Calculated properties

| Compound | Case | Method | Remark | Result |
|---|---|---|---|---|
| amorphous SiO2 grafted with 4.1 Si-CH3 per nm² | one impact of a neutral 35 eV Ar atom, incident along the normal, on a line that passes 0.98 Å from H 1.2 Å above the top and 1.54 Å from H 1.4 Å above the top, slab at 0 K, at the moment of the greatest force on the projectile | r2SCAN molecular dynamics | one trajectory, not a mean; a learned potential made the glass | force acting on the projectile 12.2 eV/Å; internuclear distance between the projectile and the closest Si atom 1.83 angstrom; projectile depth below the topmost host atom (negative if above) 0.26 angstrom |
| restructured model of amorphous Si3N4 containing NH2 and NH | one impact of a neutral 50 eV Ar atom, tilted 75° from normal incidence, impact parameter 0.93 Å relative to H 0.8 Å under the top and 1.55 Å relative to N 1.4 Å under the top, 0 K, at the instant of greatest force acting on the projectile | r2SCAN molecular dynamics | one trajectory, not a mean; a learned potential made the glass | force acting on the projectile 14.7 eV/Å; internuclear distance between the projectile and the closest H atom 1.72 angstrom; projectile depth below the topmost host atom (negative if above) -0.23 angstrom; instantaneous projectile kinetic energy 42.25 eV |